Task: estimate the DFT (PBE) result for MnSb (space group P6$_3$/mmc).
Answer: net moment 1.49 μB per atom
In the lab, MnSb (P63/mmc) shows a saturation moment per atom of 1.75 μB.

Task: estimate the vdW-DF-C09 result for AgFeO$_2$ (space group Cmcm) (+3% uniaxial strain along [100], other dimensions held).
Answer: net moment 0.00 μB per atom